We ran LDA (VWN)+SOC on zinc blende SiGe (No. 216) and found that its calculated band gap is 0.5 eV. Measurements on Si0.5Ge0.5 (alloy, amorphous) find an optical gap of 1.43 eV (film, hydrogenated a-Si,Ge:H, about 50 at.% Ge, magnetron sputtered, Tauc plot).